{"formula": "c-[C(CCH2)CHCH(O)CHCH]* + O* → c-[C(CCH)CHCH(O)CHCH]* + OH* on Ru(10-11)", "xc": "r2SCAN+rVV10//rev-vdW-DF2", "remark": "the same calculation in rev-vdW-DF2 missed its lab check", "E_act vs. separately adsorbed reactants [eV]": 1.41}
{"formula": "amorphous oxide of In and Zn in the atomic ratio 1:3", "case": "O atom (bonded to 4 Zn; 3.53 Å from the defect) at an O vacancy holding two H (charge +2; as one H on metal and a hydroxyl; the missing O was bonded to 1 In and 3 Zn; nearest metals Zn at 1.9 Å, Zn at 1.9 Å, In at 2.4 Å, Zn at 2.5 Å and Zn at 3.0 Å)", "xc": "HSE06 on r2SCAN geometries", "remark": "such values missed their lab check; a learned potential made the glass", "oxygen-17 quadrupolar coupling C_Q [MHz]": -1.53}
{"formula": "Σ21 (111) twist grain boundary in fcc Cu", "xc": "r2SCAN + Landauer transport", "remark": "this method missed its lab check", "areal resistance [fΩ m²]": 0.101, "mean electron reflection probability [%]": 10.1, "ballistic Landauer conductance per unit area [×10¹⁵ S/m²]": 1.002}
{"formula": "gaseous RuOF2", "case": "name: difluorooxoruthenium", "xc": "binary-encounter-Bethe (BEB) theory on Hartree-Fock orbitals with an ωB97M-V threshold", "remark": "not checked against measurements; Hartree-Fock's electronic state may differ from DFT's", "ionization rate constant Kiz for Maxwellian electrons at Te = 2 eV [m³/s]": 4.8e-17, "ionization rate constant Kiz for Maxwellian electrons at Te = 3 eV [m³/s]": 5.2e-16, "ionization rate constant Kiz for Maxwellian electrons at Te = 5 eV [m³/s]": 4.6e-15, "ionization rate constant Kiz for Maxwellian electrons at Te = 10 eV [m³/s]": 3.2e-14}